Simulation summary

| formula | space group | theory | result |
|---|---|---|---|
| cubic perovskite BaNbO3 | #221 | rSCAN | D(E) averaged from about 0.4 eV below to about 0.4 eV above EF 0.253 states/eV per atom |
| tetragonal magnesium silver phosphide MgAgP | #129 | DFT-r2SCAN | average volume per atom 17.7 Å³/atom |